First-principles data

| Formula | Symmetry | System | Method | Remark | Result |
|---|---|---|---|---|---|
| rhombohedral BaTiO₃ | - | biaxially strained by +0.8% in the (0001) plane | optB86b-vdW+U | doubtful | total energy per atom referenced to zero strain 1.673 meV/atom; mean in-plane stress σ_∥ (positive = tensile) 2.840 GPa |
| Fe₃Co₂Ni | P3̄m1 | biaxially strained by +0.75% in the (0001) plane | PET-OMat-S (machine-learned potential) | - | total energy per atom referenced to zero strain 1.458 meV/atom; mean in-plane stress σ_∥ (positive = tensile) 2.694 GPa |
| Ag2CuAl | P3m1 | -0.8% uniaxial strain along [11-20] | PET-MAD-S 1.6 (machine-learned potential) | - | total energy per atom referenced to zero strain 0.315 meV/atom; uniaxial stress (tension positive) -0.858 GPa |
| Mg₆O₅S | P2/m | [010] axis strained uniaxially by -0.75% | PBEsol | - | total energy per atom referenced to zero strain 0.519 meV/atom; uniaxial stress (tension positive) -1.836 GPa |
| Zn₂NBr | - | isolated sheet, isotropic in-plane strain of +2% | LDA | - | total energy per atom referenced to zero strain 9.066 meV/atom; mean in-plane 2D stress (positive = tensile) 2.710 N/m |
| AgInTe₂ | P4̄m2 | [001], [110] shear strain component = +3.6% | PBE | - | total energy per atom referenced to zero strain 2.520 meV/atom; τ 0.681 GPa |
| Al₄SbPAs₂ | Pm | biaxially strained by -3% in the (001) plane | PBE | - | total energy per atom referenced to zero strain 20.90 meV/atom; mean in-plane stress σ_∥ (positive = tensile) -4.755 GPa |
| HgZn2S3 | P3m1 | -1% biaxial strain in the (0001) plane | Stillinger-Weber (force field) | - | total energy per atom referenced to zero strain 1.647 meV/atom; mean in-plane stress σ_∥ (positive = tensile) -1.198 GPa |
| rocksalt TiN | Fm3̄m | [110] axis strained uniaxially by +0.5% | GFN1-xTB (tight binding) | - | total energy per atom referenced to zero strain 0.218 meV/atom; uniaxial stress (tension positive) 1.299 GPa |
| AlBNP | P6̄m2 | biaxially strained by -2% in the (0001) plane | PET-OMat-S+D3(BJ) (machine-learned potential) | - | total energy per atom referenced to zero strain 23.18 meV/atom; mean in-plane stress σ_∥ (positive = tensile) -13.92 GPa |
| Sn2GeTe3 | P-3m1 | -2% biaxial strain in the (11-20) plane | PBE | doubtful | total energy per atom referenced to zero strain 7.113 meV/atom |
| Ni₃Au₂Cd₃ | Pmmm | biaxially strained by +0.8% in the (001) plane | PET-OMAD-S (machine-learned potential) | - | total energy per atom referenced to zero strain 0.945 meV/atom; mean in-plane stress σ_∥ (positive = tensile) 1.206 GPa |
| NiAs-type CrSb | - | [112̄0] axis strained uniaxially by +1% | PET-OMat-S (machine-learned potential) | - | total energy per atom referenced to zero strain 0.519 meV/atom; uniaxial stress (tension positive) 0.805 GPa |
| MgZnGe₂O₆ | R3 | [0001] axis strained uniaxially by +0.8% | PBEsol | - | total energy per atom referenced to zero strain 0.376 meV/atom; uniaxial stress (tension positive) 1.836 GPa |
| fluorite-type SrF₂ | - | biaxially strained by -0.8% in the (110) plane | PBEsol | - | total energy per atom referenced to zero strain 1.046 meV/atom; mean in-plane stress σ_∥ (positive = tensile) -1.034 GPa |
| TaNb₃CN₃ | Pmm2 | uniaxially strained by +1% along [001], zero transverse strain | PET-OMAD-S (machine-learned potential) | - | total energy per atom referenced to zero strain 1.678 meV/atom; uniaxial stress (tension positive) 4.896 GPa |
| NbMoN₂ | P6₃/mmc | ε_biax = +3% in the (0001) plane, all other strains zero | PET-OMAD-S (machine-learned potential) | - | total energy per atom referenced to zero strain 39.09 meV/atom; mean in-plane stress σ_∥ (positive = tensile) 19.19 GPa |
| tiemannite (HgSe) | - | biaxially strained by -1.2% in the (111) plane | r2SCAN+rVV10 | - | total energy per atom referenced to zero strain 2.109 meV/atom; mean in-plane stress σ_∥ (positive = tensile) -0.935 GPa |
| TiMoN₂ | P3m1 | biaxially strained by +2.4% in the (0001) plane | PET-OMat-S (machine-learned potential) | - | total energy per atom referenced to zero strain 15.58 meV/atom; mean in-plane stress σ_∥ (positive = tensile) 9.790 GPa |
| RbAu | Pm3̄m | ε_biax = -4.5% in the (001) plane, all other strains zero | PBEsol | - | total energy per atom referenced to zero strain 16.84 meV/atom; mean in-plane stress σ_∥ (positive = tensile) -1.996 GPa |
| TiVO₄ | Cmmm | [010] axis strained uniaxially by -3% | MACE-MPA-0 (machine-learned potential) | - | total energy per atom referenced to zero strain 8.807 meV/atom; uniaxial stress (tension positive) -9.132 GPa |
| ScGe₂BiSe₅ | P3m1 | biaxially strained by -1% in the (0001) plane | rev-vdW-DF2 | - | total energy per atom referenced to zero strain 1.345 meV/atom; mean in-plane stress σ_∥ (positive = tensile) -0.843 GPa |
| Fe₂CoPtNi₈ | Amm2 | [001] axis strained uniaxially by -2.4% | EAM (force field) | - | total energy per atom referenced to zero strain 4.550 meV/atom; uniaxial stress (tension positive) -5.704 GPa |
| Na₂CoGaO₄ | C2/m | [010] axis strained uniaxially by +2.4% | PBEsol | - | total energy per atom referenced to zero strain 4.777 meV/atom; uniaxial stress (tension positive) 6.488 GPa |
| InAlN₂ | P3m1 | biaxially strained by +4.5% in the (0001) plane | PBEsol | - | total energy per atom referenced to zero strain 43.98 meV/atom; mean in-plane stress σ_∥ (positive = tensile) 11.34 GPa |
| 4H-SiC | P6₃mc | [11̄00] axis strained uniaxially by +0.8% | PW91 | - | total energy per atom referenced to zero strain 0.922 meV/atom; uniaxial stress (tension positive) 3.672 GPa |
| HfS₃ | - | isolated sheet, isotropic in-plane strain of +1.6% | MACE-MPA-0+D3(BJ) (machine-learned potential) | - | total energy per atom referenced to zero strain 4.479 meV/atom; mean in-plane 2D stress (positive = tensile) 1.907 N/m |
| Ge₅Si₃C₂ | R3m | biaxially strained by +3% in the (0001) plane | PBEsol | doubtful | total energy per atom referenced to zero strain 15.71 meV/atom |
| Mo₂SSe₃ | - | isolated sheet, in-plane uniaxial ε = -1%, ⊥ shortest lattice translation | GFN1-xTB (tight binding) | - | total energy per atom referenced to zero strain 0.773 meV/atom; uniaxial stress (tension positive) -0.781 N/m |
| cassiterite (SnO₂) | - | ε_biax = +2.4% in the (110) plane, all other strains zero | LAK | - | total energy per atom referenced to zero strain 22.73 meV/atom; mean in-plane stress σ_∥ (positive = tensile) 12.23 GPa |
| zincblende ZnS | - | biaxially strained by +0.75% in the (110) plane | PET-OMat-S (machine-learned potential) | - | total energy per atom referenced to zero strain 0.980 meV/atom; mean in-plane stress σ_∥ (positive = tensile) 1.016 GPa |
| Ti₂NbVN₄ | C2/m | biaxially strained by -0.8% in the (100) plane | MACE-MPA-0 (machine-learned potential) | - | total energy per atom referenced to zero strain 1.365 meV/atom; mean in-plane stress σ_∥ (positive = tensile) -2.853 GPa |